Calculated properties

Si dangling bond (backed by three O) with added SH near the interface of SiO2 on Si0.5Ge0.5(001) strained to Si, 3.2 Å into the amorphous SiO2 from interface 2 by HISS (remark: one site in one model; shallow levels aren't counted; a lower structure may be missing; its depth differs with its charge) => stable charge across the gap of Si0.5Ge0.5 0.00 e
Si dangling bond (backed by one Ge, one O and one Si) with added OH near the interface of HfO2/SiO2 on Si0.5Ge0.5(001) strained to Si, 0.4 Å into the Si0.5Ge0.5 from interface 4, the lower (001) face of Si0.5Ge0.5 against SiO2 by HISS (remark: one site in one model; shallow levels aren't counted; a lower structure may be missing) => stable charge across the gap of Si0.5Ge0.5 0.00 e